Calculated properties

CaPbC4N4S4 [C2]
functional: BEEF-vdW
remark: doubtful
hole effective mass mh* harmonically averaged over directions: 1.603 mₑ

α-Ta₂C [P-3m1]
functional: GGA-PBEsol
density of states within about 0.4 eV of the Fermi energy: 0.280 states/eV per atom

tetragonal NiAu₅ [P4/mmm], in the Pt₅Ni lattice
functional: GGA-PBEsol
density of states within about 0.2 eV of the Fermi energy: 0.425 states/eV per atom

tetragonal Co₂EuGe₂ [I4/mmm]
functional: PBEsol+U
atomic volume: 16.5 Å3/atom

AuCrSe2 [R3m]
functional: r²SCAN
remark: doubtful: the gap is so narrow that the bands may be inverted
electron effective mass: 0.31 mₑ

tetragonal HgCs₂GeSe₄ [I-42m], -3.6% strain along the [110] axis, no transverse cell relaxation
functional: r²SCAN50+SOC
calculated smallest valence-to-conduction band gap at the same k-point: 4.697 eV

beta1-AlCu₃ [Fm-3m], (111) biaxial strain, ε = +2%
functional: EAM (force field)
atomic volume: 13.6 Å3/atom

α-PbO2-type SnO₂ [Pbcn], (001) biaxial strain, ε = +1.6%
functional: r²SCAN
longest center-to-vertex distance in the O coordination polyhedron: 2.132 Å
out-of-plane strain ε⊥ for the (001) orientation: -1.310 %